First-principles data

bare Ru(0001) surface, inhibitor layer of butylsilane (bound by SiH3(nBu) → SiC4H10* + H2), grafting density 0.6 molecules/nm², 1.57 nm² simulation cell / r2SCAN+rVV10 (remark: some protons have moved) / work function: 4.63 eV
Mo in Im3̄m, no. 229, freestanding 0.46 nm thick membrane with (111) surface orientation, made, 5 ML thick / RPBE on rescaled r2SCAN geometries (remark: this method missed its lab check on elements' work functions) / work function: 3.70 eV